Computed values

Neutral Co on the Si site (Co$_\text{Si}$) in fluorite-type cobalt disilicide (space group Fm-3m, cubic) (supercell of 24 atoms) was studied in BLYP, where its near-Fermi-level density of states (DOS, window half-width ≈ 0.4 eV) equals 0.411 states/eV per atom, its spin polarisation near the Fermi level equals -0.61 %, its net magnetic moment of the simulation cell (spin only) equals 0.485 μ_B and its maximum local spin moment equals 0.400 μ_B.
Within DFT-PBEsol, a Ge-on-Al substitution (Ge$_\text{Al}$) (site 1 of 2) in scandium trialuminide (space group P4/mmm, tetragonal) (4.17% Ge doping, -1.5% biaxial strain in the (001) plane) is found to have a near-Fermi-level density of states (DOS, window half-width ≈ 0.4 eV) of 0.337 states/eV per atom.
Ge$_{5}$SnSiC$_{5}$ (space group Pm, monoclinic) was studied in DFT-r2SCAN, where its near-Fermi-level density of states (DOS, window half-width ≈ 0.4 eV) equals 0.122 states/eV per atom.
Within DFT-PBE, RhPtPb$_{4}$ (space group I422, tetragonal) is found to have a near-Fermi-level density of states (DOS, window half-width ≈ 0.4 eV) of 0.588 states/eV per atom, a VRH shear modulus G of 23.00 GPa, a VRH Young's modulus of 62.70 GPa, a stiffness matrix element C11 of 117.5 GPa, a stiffness matrix element C12 of 54.84 GPa and a stiffness matrix element C13 of 55.12 GPa.
Ti$_{2}$NbTa$_{2}$C$_{5}$ (space group R3m, rhombohedral) was studied in DFT-r2SCAN, where its near-Fermi-level density of states (DOS, window half-width ≈ 0.4 eV) equals 0.279 states/eV per atom.
Within DFT-r2SCAN, a neutral B vacancy (site 3 of 4) in CoNi2B3 (space group Amm2) (36-atom cell) is found to have a near-Fermi-level density of states (DOS, window half-width ≈ 0.4 eV) of 0.423 states/eV per atom.
Within rev-vdW-DF2, Hf$_{4}$CN$_{3}$ (space group Cmmm, orthorhombic) is found to have a near-Fermi-level density of states (DOS, window half-width ≈ 0.4 eV) of 0.249 states/eV per atom.
Within PBE+D3(BJ), a substitutional Ga dopant (Ga$_\text{Au}$) in face-centered cubic gold (12.5% Ga doping) (remark: doubtful: the k-mesh, or the interpolation on it, may be too coarse) is found to have a near-Fermi-level density of states (DOS, window half-width ≈ 0.4 eV) of 0.320 states/eV per atom.